First-principles data

Compound & Symmetry & Case & Theory & Remark & Result \\
\hline
MgCd$_5$Se$_4$Te$_2$ & P3m1, #156 & uniaxially strained by -0.8% along [11$\bar{2}$0] & HSE06 hybrid DFT & - & volume 31 Å³ per atom \\
thortveitite-type Cu$_2$As$_2$O$_7$ & - & uniaxially strained by +1.6% along [001] & DFT (PBEsol) & - & density of states within about 0.4 eV of the Fermi level 0.233 states/eV per atom; spin polarisation near the Fermi level 3.55 %; largest spin moment on one atom 0.556 μB; energy relative to the unstrained cell 0.465 meV/atom; uniaxial stress, positive in tension 0.967 GPa \\
Hf2ZrNi4Si4 & Immm & +2% uniaxial strain along [001] & r2SCAN meta-GGA & - & longest distance from Ni to its first shell of neighbours 2.823 Å; mean transverse strain -0.429 % \\
Sn$_4$Ag$_2$Ni & C2/m, #12 & - & DFT (PBEsol) & without LO-TO splitting & highest zone-center phonon 220 cm⁻¹ \\
GaCu$_9$Sc$_2$ & P4/mmm, #123 & using the Sc$_2$Co$_9$Ga cell parameters & PBEsol+SOC & - & density of states within about 0.4 eV of the Fermi level 0.558 states/eV per atom \\
ZrS$_2$Br$_2$ & C2/m, #12 & - & PET-OMAD-S+D3(BJ) (machine-learned potential) & without LO-TO splitting & highest zone-center phonon 543 cm⁻¹ \\
MoTaN$_2$ & Pmm2, #25 & Pmm2 chemical order, 33% hetero-pairs & BEEF-vdW & - & density of states within about 0.4 eV of the Fermi level 0.410 states/eV per atom \\
GaZnAsS & R3m, #160 & (0001) biaxial strain, ε$_∥$ = +1.6%, ε$_⊥$ = 0 & MS0 & - & computed band gap 1.2 eV \\
ordered LaSe$_{0.8}$S$_{0.2}$ & I4/mmm, #139 & - & PET-OMAD-S (machine-learned potential) & - & lowest optical phonon at the zone centre (negative if imaginary) 19.12 cm⁻¹ \\
MoTa$_2$O$_8$ & Cmm2, #35 & - & SCAN & doubtful & electron effective mass 3.20 electron masses \\
BAl$_3$P$_3$As & P3m1, #156 & - & GFN1-xTB (tight binding) & - & elastic constant C44 30.37 GPa; Poisson's ratio (Hill average) 0.313; Vickers hardness (empirical estimate) 5.459 GPa; longitudinal speed of sound in a polycrystal 6.864 km/s; transverse speed of sound in a polycrystal 3.584 km/s; elastic Debye temperature 446.2 K \\
Zn$_4$NbTi & F$\bar{4}$3m, #216 & - & r2SCAN meta-GGA & - & volume 15 Å³ per atom \\